DFT results

Calculations on the (211) surface of K2Na13 (P42/mnm) with r2SCAN yield a surface energy of 0.2 J/m2.
With r2SCAN, we obtain for the (013) surface plane of Zn₆As₃Br₂Cl (I2₁2₁2₁) a surface energy of 0.3 J/m2.
With r2SCAN, we obtain for the (112) surface of Ca3In2N3 (I4/mmm) a surface energy of 0.7 J/m2.
Calculations on the (130) surface plane of MgCdZn₃O₅ (magnesium cadmium zinc oxide) (Pna2₁) with r2SCAN yield a surface energy of 1.1 J/m2.
Calculations on the (103) surface plane of Pt₂₇Cu₅ intermetallic (P4/mmm) with r2SCAN yield a surface energy of 1.9 J/m2.
Calculations on the (202̄1) surface plane of Ni₆RuZn intermetallic (P6̄m2) with r2SCAN yield a surface energy of 2.2 J/m2.
With PBEsol, we obtain for the (100) surface plane of Ca₂Cu₂Ga intermetallic (Immm) a surface energy of 0.8 J/m2.
With r²SCAN+rVV10, we obtain for the (213̄1) surface plane of K₆PdI₄ (potassium palladium iodide) (R3̄c) a surface energy of 0.2 J/m2.
With r2SCAN, we obtain for the (331) surface of Heusler Ru2TaAl (Fm-3m) a surface energy of 3.3 J/m2.
With r2SCAN, we obtain for the (211) surface plane of Mn₂WSi (manganese tungsten silicide) (Fm3̄m) (ISPIN = 1) a surface energy of 3.5 J/m2.
With r2SCAN, we obtain for the (101) surface plane of NiCu₄Ge (nickel copper germanide) (P4/nmm) a surface energy of 1.6 J/m2.
Calculations on the (0001) surface of Mo3NH3 (R-3m) (another cut) with r²SCAN+rVV10 (remark: perhaps lowered by a distortion) yield a surface energy of 0.3 J/m2.
Calculations on the (313̄) surface plane of Y₃Hf₅N₉ (yttrium hafnium nitride) (Cm) with r2SCAN yield a surface energy of 1.3 J/m2.
Calculations on the (041) surface plane of Hf₂Re intermetallic (Cmcm) with r2SCAN yield a surface energy of 2.3 J/m2.
Calculations on the (010) surface of Ba6Sr4V6O25 (P1) with r2SCAN yield a surface energy of 0.7 J/m2.
Calculations on the (101̄0) surface plane of GdCr₇N₁₆ (gadolinium chromium nitride) (P6̄m2) with r2SCAN yield a surface energy of 0.7 J/m2.
Calculations on the (102) surface plane of Na₄Zn₃Se₅ (sodium zinc selenide) (Pnma) with r2SCAN (remark: perhaps lowered by a distortion) yield a surface energy of 0.4 J/m2.
With r2SCAN, we obtain for the (103) surface plane of MnNi₂CdSb₂ (manganese nickel cadmium antimonide) (I4̄2d) a surface energy of 1.1 J/m2.
Calculations on the (100) surface of cubic SrZrO3 (Pm-3m) with r2SCAN yield a surface energy of 1.2 J/m2.
With r2SCAN, we obtain for the (310) surface of LiCuSi2B12 (C2/m) a surface energy of 2.4 J/m2.
With r2SCAN, we obtain for the (121̄) surface plane of LiBaSrMg₂AlN₄ (P2₁/m) a surface energy of 0.7 J/m2.
Calculations on the (211) surface plane of KNaTa₂O₆ (potassium sodium tantalum oxide) (Fm3̄m) with r2SCAN (remark: may be polar) yield a surface energy of 2.5 J/m2.
Calculations on the (101̄4) surface plane of MgReCN (P6₃mc) with r²SCAN+rVV10 (remark: may be polar) yield a surface energy of 2.9 J/m2.
With r2SCAN, we obtain for the (001) surface plane of La₄Sc₄PSe₁₀Br (P1) (remark: may be polar) a surface energy of 0.6 J/m2.
With r2SCAN, we obtain for the (001) surface plane of LaFeOsSi₂ (lanthanum iron osmium silicide) (I4̄m2) a surface energy of 1.5 J/m2.
Calculations on the (001) surface of V16Cd8C11 (P2/m) with r2SCAN yield a surface energy of 0.7 J/m2.
With r2SCAN, we obtain for the (112̄0) surface plane of BaSrSiO₄ (P3) a surface energy of 0.8 J/m2.
Calculations on the (310) surface plane of KMo₄O₆ (potassium molybdenum oxide) (P4/mbm) with PBEsol yield a surface energy of 1.4 J/m2.
Calculations on the (111) surface plane of MgSiB₂ (P4₂/mmc) with r2SCAN yield a surface energy of 1.1 J/m2.
Calculations on the (011̄4) surface plane of Cs₂Cu₃O₂Br (P3̄m1) with r²SCAN+rVV10 yield a surface energy of 0.5 J/m2.
With r2SCAN, we obtain for the (101̄7) surface plane of NaLiTlMgSbSe₄ (R3m) a surface energy of 0.3 J/m2.
Calculations on the (101̄4) surface plane of LaY₂Pt₉ intermetallic (R3̄m) with r2SCAN yield a surface energy of 1.6 J/m2.